Task: estimate the PET-MAD-S 1.6 (machine-learned potential) result for LaRhGa (P-62m) (remark: without LO-TO splitting).
Answer: highest optical phonon frequency at Γ 176 1/cm

Task: estimate the DFT-PBEsol result for CrAl4 (I4/m) (remark: without LO-TO splitting).
Answer: highest optical phonon frequency at Γ 402 1/cm

Q: What does DFT-PBEsol give for ScAg8Zn2 (C2/m) (remark: without LO-TO splitting)?
A: The highest optical phonon frequency at Γ is 227 1/cm.

Task: estimate the DFT-PBEsol result for CoCu6Al (R-3m) (remark: without LO-TO splitting).
Answer: highest optical phonon frequency at Γ 308 1/cm

Q: What does EAM (force field) give for Mg2PdAl (P63/mmc) (remark: without LO-TO splitting)?
A: The highest optical phonon frequency at Γ is 304 1/cm.

Task: estimate the MACE-MPA-0 (machine-learned potential) result for Zn2Al7 (P-31m) (remark: without LO-TO splitting).
Answer: highest optical phonon frequency at Γ 246 1/cm

Q: What does DFT-PBEsol give for RhCo4Ga5 (P4/mmm) (remark: without LO-TO splitting)?
A: The highest optical phonon frequency at Γ is 263 1/cm.

Task: estimate the MACE-MPA-0 (machine-learned potential) result for Pd2NiF8 (C2/m) (remark: not the ground state; without LO-TO splitting).
Answer: highest optical phonon frequency at Γ 544 1/cm

Task: estimate the SevenNet-0 (machine-learned potential) result for BaMg2P2O8 (P-3) (remark: without LO-TO splitting).
Answer: highest optical phonon frequency at Γ 1136 1/cm

Task: estimate the DFT-PBEsol result for LaCo2Ga5 (Immm) (remark: without LO-TO splitting).
Answer: highest optical phonon frequency at Γ 337 1/cm

Task: estimate the DFT-PBEsol result for In4GaAs3Sb2 (R3m) (remark: without LO-TO splitting).
Answer: highest optical phonon frequency at Γ 216 1/cm

Task: estimate the DFT-PBEsol result for AuAsTe (P-1) (remark: without LO-TO splitting).
Answer: highest optical phonon frequency at Γ 203 1/cm